Calculated properties

[GFN1-xTB (tight binding)] Nb3SnS8, 2D slab: electronic DOS in a window of about ±0.2 eV centered on the Fermi energy = 0.852 states/eV per atom
[PBEsol] RuCu2Al6 (I4/mmm), (001) in-plane biaxial strain of +1.5%: electronic DOS in a window of about ±0.2 eV centered on the Fermi energy = 0.415 states/eV per atom, mean in-plane normal stress in the tension-positive convention = 2.360 GPa
[PBE] NaLiMo2O4 (C2/m), (100) in-plane biaxial strain of +0.8%: electronic DOS in a window of about ±0.2 eV centered on the Fermi energy = 0.116 states/eV per atom
[optB88-vdW] SnSi2Ge3 (P3m1): electronic DOS in a window of about ±0.2 eV centered on the Fermi energy = 0.035 states/eV per atom
[PBE] Fe4Co3Ni (Im-3m), +2% uniaxial strain along [111]: electronic DOS in a window of about ±0.2 eV centered on the Fermi energy = 1.059 states/eV per atom, near-EF spin polarization = -71.79 %, largest atomic spin magnetic moment = 2.767 μ_B, strain energy = 3.664 meV/atom, axial stress under uniaxial loading (tensile positive) = 5.230 GPa
[PBEsol] L10 NiZn (P4/mmm), +1% biaxial strain in the (001) plane: electronic DOS in a window of about ±0.2 eV centered on the Fermi energy = 0.358 states/eV per atom, ⟨vF⟩ = 6.362 10⁵ m/s, strain energy = 0.457 meV/atom, mean in-plane normal stress in the tension-positive convention = 0.981 GPa
[PBEsol] Ta3WVC5 (Imm2), +2% biaxial strain in the (001) plane: electronic DOS in a window of about ±0.2 eV centered on the Fermi energy = 0.470 states/eV per atom, strain energy = 16.98 meV/atom, mean in-plane normal stress in the tension-positive convention = 12.57 GPa
[PBEsol] La2NiZnSb4 (P-4m2), P = 8 GPa: electronic DOS in a window of about ±0.2 eV centered on the Fermi energy = 0.304 states/eV per atom
[PBEsol] WB4 (Immm): electronic DOS in a window of about ±0.2 eV centered on the Fermi energy = 0.083 states/eV per atom, G_Hill = 259.8 GPa, Young's modulus (Voigt–Reuss–Hill average) = 605.8 GPa
[PBE] Ta3Al5 (Pmmm), +2% biaxial strain in the (001) plane, other dimensions held: electronic DOS in a window of about ±0.2 eV centered on the Fermi energy = 0.546 states/eV per atom, strain energy = 12.04 meV/atom, mean in-plane normal stress in the tension-positive convention = 5.685 GPa
[revPBE] Ti2W3CN4 (P3m1), -1% biaxial strain in the (0001) plane: electronic DOS in a window of about ±0.2 eV centered on the Fermi energy = 0.386 states/eV per atom
[PBEsol] YNbSi4 (I4/mmm): electronic DOS in a window of about ±0.2 eV centered on the Fermi energy = 0.574 states/eV per atom
[PBE] orthorhombic PtSi (Pnma), -4.5% biaxial strain in the (001) plane: electronic DOS in a window of about ±0.2 eV centered on the Fermi energy = 0.274 states/eV per atom
[optB88-vdW] TiW2Ta2 (Cm): electronic DOS in a window of about ±0.2 eV centered on the Fermi energy = 1.125 states/eV per atom
[r²SCAN+rVV10] GaSbSeTe2 (R3m): electronic DOS in a window of about ±0.2 eV centered on the Fermi energy = 0.139 states/eV per atom
[PBEsol] δ-TaN (Fm-3m): electronic DOS in a window of about ±0.2 eV centered on the Fermi energy = 0.410 states/eV per atom, G_Hill = 128.8 GPa, Young's modulus (Voigt–Reuss–Hill average) = 345.2 GPa, C11 = 781.6 GPa, C12 = 148.4 GPa, C44 = 63.26 GPa; vs expt.: TaN (hexagonal): Young's modulus = 590 GPa
[PBEsol] Heusler LaAg2In, (110) in-plane biaxial strain of +3%: electronic DOS in a window of about ±0.2 eV centered on the Fermi energy = 0.417 states/eV per atom, ⟨vF⟩ = 5.690 10⁵ m/s, strain energy = 11.27 meV/atom, mean in-plane normal stress in the tension-positive convention = 2.520 GPa
[PBE] face-centered cubic Pb: electronic DOS in a window of about ±0.2 eV centered on the Fermi energy = 0.500 states/eV per atom, ⟨vF⟩ = 14.38 10⁵ m/s
[r²SCAN] WMo2 (C2/m), under +5.4% shear between [010] and [001]: electronic DOS in a window of about ±0.2 eV centered on the Fermi energy = 0.505 states/eV per atom, strain energy = 22.06 meV/atom, shear stress = 8.219 GPa
[PBE] MnTe (P63/mmc), -1.2% biaxial strain in the (0001) plane: electronic DOS in a window of about ±0.2 eV centered on the Fermi energy = 1.160 states/eV per atom, ⟨vF⟩ = 2.372 10⁵ m/s, near-EF spin polarization = -42.59 %, largest atomic spin magnetic moment = 1.924 μ_B; vs expt.: unstrained MnTe (NiAs type, P63/mmc): ordered moment = 5 μB (for Mn)
[PBEsol+D3(BJ)] NaBaIn2GaP4 (P-42m), -4.5% [001] uniaxial strain (remark: doubtful): electronic DOS in a window of about ±0.2 eV centered on the Fermi energy = 0.055 states/eV per atom
[LAK] ordered Ta0.5Nb0.5N (P3m1): electronic DOS in a window of about ±0.2 eV centered on the Fermi energy = 0.219 states/eV per atom
[optB88-vdW] TiNbRu2 (Fm-3m) (remark: doubtful): electronic DOS in a window of about ±0.2 eV centered on the Fermi energy = 0.918 states/eV per atom
[PBEsol] YRu3Al2 (P6/mmm): electronic DOS in a window of about ±0.2 eV centered on the Fermi energy = 1.206 states/eV per atom